Simulation summary

HSE06@PBE predicts that rhombohedral CaSrNCl [R3m] (ε_biax = +1.2% in the (0001) plane) has a calculated energy gap of 3.32 eV.
HSE06@PBE gives trigonal PbAg2SbI [P3m1] (lattice parameters set to Ag2PbAsI values) a calculated energy gap of 0.56 eV.
HSE06 hybrid DFT gives rhombohedral tantalum niobium molybdenum oxide (TaNbMo2O11) [R3m] a calculated energy gap of 3.74 eV.
HSE06@PBE predicts that monoclinic NbInO2S2 [P21] (ε_biax = +1.6% in the (001) plane) has a calculated energy gap of 2.76 eV.
DFT (PBEsol) predicts that LiRhZn2 [Fm-3m] has a calculated energy gap of 0.00 eV.
HSE06 hybrid DFT predicts that rhombohedral lead zinc selenide (PbZnSe2) [R-3m] has a calculated energy gap of 0.00 eV.
LAK gives rhombohedral HfTaCN [R3m] a calculated energy gap of 0.00 eV.
rev-vdW-DF2 predicts that rhombohedral molybdenum tin sulfide (MoSn3S8) [R-3m] (ε_biax = -3.6% in the (11-20) plane) has a calculated energy gap of 0.00 eV.
LDA+U predicts that tetragonal barium iron niobate [P4/mmm] (ε_biax = -3% in the (001) plane) (remark: not the ground state) has a calculated energy gap of 0.00 eV.
HSE06@PBE predicts that rhombohedral sodium lithium niobium oxide (NaLiNb2O6) [R3] has a calculated energy gap of 5.23 eV.
HSE06@PBE gives orthorhombic ZnCdSiO4 [Imma] a calculated energy gap of 2.73 eV.
HSE06@PBE predicts that monoclinic GeSi4C5 [Cm] (at 12 GPa) has a calculated energy gap of 2.28 eV.
B3LYP gives CuPt-ordered Ga2PAs a calculated energy gap of 2.24 eV. In the lab, GaP0.5As0.5 (alloy, F-43m) shows a band gap of 2.05 eV.
WC predicts that a sheet of WVS4 (-1.5% biaxial strain in its plane) has a calculated energy gap of 0.00 eV.
HSE06 hybrid DFT gives rhombohedral GeBi2SeTe3 [R3m] (remark: doubtful: the step to a band edge, which was taken from another method's bands, may not hold here) a calculated energy gap of 0.40 eV.
DFT (PBE) predicts that monoclinic Ru-Cu-Al compound Ru5Cu2Al3 [P2/m] (at 15 GPa) has a calculated energy gap of 0.00 eV.
DFT (PBEsol) predicts that ScIn4GaN6 [C2/m] (-0.8% biaxial strain in the (001) plane) has a calculated energy gap of 0.58 eV.
HSE06 hybrid DFT predicts that rhombohedral scandia [R-3c] (at 6 GPa) has a calculated energy gap of 6.14 eV. Experimentally, Sc2O3 (Ia-3) at ambient pressure has a band gap of 5.7 eV.
HSE06@PBE predicts that monoclinic gallium aluminum nitride (GaAl7N8) [Cm] has a calculated energy gap of 5.19 eV.
SCAN predicts that orthorhombic W-Mo-Ir-Pt compound WMoIrPt [Pmm2] has a calculated energy gap of 0.00 eV.
optB88-vdW gives trigonal hafnium molybdenum selenide (HfMoSe4) [P-3m1] (ε_biax = -0.75% in the (0001) plane) a calculated energy gap of 0.00 eV.
HSE06@PBE predicts that hexagonal Ge6SiO8 [P63mc] has a calculated energy gap of 3.57 eV.
GW (G0W0 from LDA) predicts that cuprite (copper(I) oxide) has a calculated energy gap of 1.30 eV. Measurements on it find a band gap of 2.17 eV (0 K, direct).
AM05 gives Ta2S5 [Cmmm] (at 4.5 GPa) a calculated energy gap of 0.00 eV.
GW (G0W0 from PBEsol) gives rhombohedral indium gallium aluminum selenide (InGaAl2Se6) [R3] (uniaxially strained by +2% along [11-20], zero transverse strain) (remark: doubtful: the step to a band edge, which was taken from another method's bands, may not hold here) a calculated energy gap of 0.65 eV.
DFT (PBEsol) predicts that Zn3InGaO6 [R3m] (at 3 GPa) has a calculated energy gap of 1.03 eV. Experiment gives Zn3InGaO6 (amorphous) an optical gap of 2.95 eV (298 K, nominal target composition, film Zn content differs, Tauc plot).
rVV10 gives tetragonal In2Pb3O5F2 [I4/mmm] a calculated energy gap of 1.86 eV.
DFT (PBEsol) predicts that monoclinic Ga4SiO8 [C2/m] has a calculated energy gap of 2.59 eV.
PBE0 predicts that cubic Al4SbAs3 [P-43m] has a calculated energy gap of 2.15 eV.
WC predicts that orthorhombic lithium indium selenide (ε_biax = -1% in the (010) plane) has a calculated energy gap of 1.66 eV. In experiments on unstrained LiInSe2 (Pna21), the band gap is 2.85 eV.
LDA (VWN) predicts that cubic Y-In compound YIn3 [Pm-3m] (lattice parameters set to YTl3 values) has a calculated energy gap of 0.00 eV. In experiments on unstrained YIn3 (L1_2, Pm-3m), the band gap is 0 eV (a metal, no gap).
PW91 predicts that monoclinic TaAlN2O [C2/m] (ε_biax = +2.4% in the (001) plane) has a calculated energy gap of 1.25 eV.